First-principles data

compound  space group  system  theory  remark  electron affinity [eV]
CsKPdH2 (110) surface  I4mm, tetragonal  12.0 Å film  HSE06  -  1.33
NaSr3Sb2H (010) surface  Immm, orthorhombic  12.2 Å film  HSE06  -  2.18
GaAsO4 (110) surface  C222_1, orthorhombic  5.0 Å film  PBEsol  -  4.86
ordered Hg0.5Zn0.5S  -  (110) film, about 8 Å thick (on the ordered crystal's own axes), with Te for the outermost S  PBEsol  -  3.93
Fr4OCl2 (100) surface  I4/mmm, tetragonal  5.8 Å film  HISS  -  1.03
CaH2F4 (010) surface  Fddd, orthorhombic  5.0 Å film  PBEsol  -  1.67
CdSnSCl2  Cmcm  sheet, 1 layer  r²SCAN+rVV10  -  3.02
YMoN3 (110) surface  P2_1/m, monoclinic  6.0 Å film  r²SCAN+rVV10  -  3.82
GaAlSeS  P3m1  sheet, 1 layer  rVV10  doubtful  3.56
SrCaZn2Si2  P-3m1  (11-20) surface, 10.5 Å film  PBEsol  -  3.13
RbAgH2Br4 (010) surface  I222, orthorhombic  8.1 Å film  HISS  -  2.31
MgBiS2Br (100) surface  C2/m, monoclinic  18.9 Å film  PBEsol  -  3.95
InAuZrTe3 (010) surface  P2_1/m, monoclinic  4.1 Å film  PBEsol  -  4.35
MgPb2Sn2Se5  Imm2  (010) surface, 12.0 Å film  PBEsol  -  3.62
Ga6PAs5 (100) surface  C2, monoclinic  11.9 Å film  LDA  -  4.09
Mg2TaN3  C2/c  (110) surface, 14.9 Å film  HSEsol  -  2.02
Zn5Se3Te2  R3m  (11-20) surface, 4.1 Å film  r2SCAN  -  2.97
ordered Ga0.6Al0.4P (100) surface  Imm2, orthorhombic  5.8 Å film  LDA  -  5.28
ScAlO3  -  (010) film, about 8 Å thick (on the ordered crystal's own axes), with Ga for the outermost Sc  PBEsol  -  3.55
12H-CdI2  P-3m1, trigonal  sheet, 3 layers  LDA  doubtful  3.95
BaAs3 (001) surface  P2_1/c, monoclinic  8.5 Å film  HSE06  -  3.27
ordered Ba0.2Sr0.8O (010) surface  C2/m, monoclinic  5.5 Å film  HISS  -  1.22
KNaLaNbO5 (100) surface  P4/nmm, tetragonal  8.6 Å film  HSE12s  -  1.03
Sr2ZnO3 (001) surface  C2/c, monoclinic  5.9 Å film  HSE06  -  2.05
ordered Ga0.5Al0.5N (100) surface  Pca2_1, orthorhombic  13.6 Å film  LDA  -  3.71
Cs2PdSb2 (010) surface  Cmcm, orthorhombic  15.1 Å film  LAK  doubtful: the k-points may have missed a band edge, or a crossing of bands  1.35
SrSiV2O8  P-3  (10-10) surface, 4.6 Å film  WC  -  5.36
Rb2SrSnTe4 (100) surface  I-42m, tetragonal  13.0 Å film  HSE12s  -  3.72
ordered Cd0.75Zn0.25S0.75Te0.25 (010) surface  Cm, monoclinic  8.3 Å film  HISS  -  3.60
ordered GeSe0.375S0.125Te0.5  -  sheet  PBEsol  doubtful  3.62
ScGaO3 (10-10) surface  P6_3/mmc, hexagonal  11.4 Å film  r²SCAN+rVV10  -  3.34
Ca3Zn2As4 (010) surface  C2/m, monoclinic  4.1 Å film  HSE06  -  2.83